With r2SCAN+rVV10, we obtain for F-43m YNiSb(110) on Fm-3m LiBr(110) a work of separation of 0.584 J/m², a shortest distance across of 2.49 Å and an interface dipole of 0.791 eV. Calculations on the fcc Pt (100)/orthorhombic LaInO<sub>3</sub> (100) interface with r2SCAN+rVV10 with HSE06 band edges (remark: this method failed a lab check: a barrier's change between two metals on one substrate) yield an electron barrier of 1.90 eV and a hole barrier of 2.45 eV. Calculations on ordered Mg<sub>0.2</sub>Zn<sub>0.8</sub>Se (#156) with derived from HSE06 and from an estimate of the branch point (r2SCAN) yield a shifted height of the branch point above the conduction-band bottom of -0.947 eV. Calculations on orthorhombic NiSi (111)/rhombohedral CaGa<sub>2</sub>As<sub>2</sub> (10-14) with r2SCAN+rVV10 (remark: this method failed a lab check: work of separation) yield a work of separation of 1.73 J/m².